{"formula": "transition state 2 of the aqueous-phase Ti(OH)3-OTi(OH)3 + H2SO4 reaction (Ti–O scission, cluster model of TiO2)", "case": "3 further explicit waters, etchant at 1 mol/L, its parts already together, a path on which the metal first binds the new group; at this point: H transfer", "xc": "ωB97M-V/SMD//B3LYP-D4", "Ti-O Wiberg bond order (bond to the leaving group)": 0.61, "intrinsic atomic orbital charge on the central Ti [e]": 1.48, "intrinsic atomic orbital charge on the leaving O [e]": -0.78}
{"formula": "the first transition state in the aqueous cleavage of the Ti-O bond of Ti(OH)3-OTi(OH)3 (a cluster model of TiO2) by HO2⁻ (keeping its O-O bond)", "case": "3 further explicit waters, etchant at 1 mol/L, a path on which the metal first binds the new group; at this point: Ti-O forms", "xc": "ωB97M-V/SMD//B3LYP-D4", "Ti-O Wiberg bond order (bond to the leaving group)": 1.23}